r2SCAN gives triclinic In6GaSn (No. 2) (remark: metallic, and in good metals electrons carry most of the heat) a K/μ of 4.51, a P-wave velocity VP of 2.82 km/s, a transverse speed of sound of 1.17 km/s, an average sound velocity of 1.32 km/s, a θD of 133 K and an amorphous limit of the lattice thermal conductivity of 0.33 W/mK.
r2SCAN predicts that tetragonal Nb3RhIr2 (No. 123) (remark: metallic, and in good metals electrons carry most of the heat) has a K/μ of 2.64, a P-wave velocity VP of 5.41 km/s, a transverse speed of sound of 2.72 km/s, an average sound velocity of 3.05 km/s, a θD of 362 K and an amorphous limit of the lattice thermal conductivity of 0.96 W/mK.